{"compound": "dysprosium aluminate perovskite", "method": "HSE", "remark": "4f levels left out", "calculated smallest direct gap [eV]": 7.45}
{"compound": "Zn₄B₆O₁₃", "space_group": "I4̄3m, cubic", "method": "HSE", "calculated smallest direct gap [eV]": 5.66, "observed": "band gap = 5.8 eV"}
{"compound": "TlScSe₂", "space_group": "R3̄m, rhombohedral", "method": "HSE", "calculated smallest direct gap [eV]": 1.94}
{"compound": "Cs₂PbSi", "space_group": "P4̄2c, tetragonal", "method": "HSE", "calculated smallest direct gap [eV]": 1.30, "calculated E_g (with SOC) [eV]": 1.14, "ρ [g/cm^3]": 4.52}